Computed values

Within PBEsol, ordered Ge$_{1.5}$Si$_{1.5}$N$_4$ in P31c, No. 159 (+3% biaxial strain parallel to (0001)) is found to have an E$_{strain}$ of 25.32 meV per atom and an average in-plane stress (tensile positive) of 11.72 GPa.
ordered SnS$_{1.5}$Se$_{0.5}$ in Cm, No. 8 (biaxially strained by +1.5% in the (100) plane, cell otherwise fixed) was studied in PBE+D3, where its E$_{strain}$ equals 4.573 meV per atom and its average in-plane stress (tensile positive) equals 2.011 GPa.
Within PET-MAD-S 1.6 (machine-learned potential), AgIn in P$\bar{6}$m2, No. 187 (+2.25% [11$\bar{2}$0] uniaxial strain, lateral dimensions fixed) is found to have an E$_{strain}$ of 2.095 meV per atom and an applied uniaxial stress (σ > 0 for tension) of 1.405 GPa.
Within PBEsol, bilayer iridate Sr$_3$Ir$_2$O$_7$ in Ccce, No. 68 (uniaxial strain ε = -2% along [100]) is found to have an E$_{strain}$ of 1.807 meV per atom and an applied uniaxial stress (σ > 0 for tension) of -2.228 GPa.
La$_2$CdSnO$_6$ in P2$_1$/c, No. 14 ([100]–[010] shear strain: +1.2%) was studied in PBEsol, where its E$_{strain}$ equals 0.328 meV per atom and its shear stress τ equals 0.636 GPa.
LiBO$_2$ in P2$_1$/c, No. 14 (uniaxial strain ε = -1.5% along [001]) was studied in PBEsol, where its E$_{strain}$ equals 0.506 meV per atom and its applied uniaxial stress (σ > 0 for tension) equals -0.613 GPa.
Within PBE, ordered Sr$_{0.5}$Ca$_{0.5}$S$_{0.5}$Te$_{0.5}$ in R3m, No. 160 (uniaxial strain ε = -2% along [0001]) is found to have an E$_{strain}$ of 2.258 meV per atom and an applied uniaxial stress (σ > 0 for tension) of -1.095 GPa.
Within PW91, trigonal Mg$_3$Sb$_2$ (biaxially strained by -3% in the (10$\bar{1}$0) plane, cell otherwise fixed) is found to have an E$_{strain}$ of 15.84 meV per atom and an average in-plane stress (tensile positive) of -3.377 GPa.
GeSi3 in P-4m2 (+2% biaxial strain in the (100) plane) was studied in PET-MAD-S 1.6 (machine-learned potential), where its E$_{strain}$ equals 8.970 meV per atom and its average in-plane stress (tensile positive) equals 3.409 GPa.
Within PBEsol, ZrBeSi in P6$_3$/mmc, No. 194 (biaxially strained by +1.5% in the (10$\bar{1}$0) plane, cell otherwise fixed) is found to have an E$_{strain}$ of 6.632 meV per atom and an average in-plane stress (tensile positive) of 4.925 GPa.
ordered CdSe$_{0.2}$Te$_{0.8}$ in R3m, No. 160 (biaxially strained by +1.6% in the (0001) plane, cell otherwise fixed) was studied in PBEsol, where its E$_{strain}$ equals 4.389 meV per atom and its average in-plane stress (tensile positive) equals 1.477 GPa.
Within EAM (force field), Ti$_2$NiCu in P2$_1$/m, No. 11 (+1.5% [001] uniaxial strain, lateral dimensions fixed) is found to have an E$_{strain}$ of 1.760 meV per atom and an applied uniaxial stress (σ > 0 for tension) of 2.539 GPa.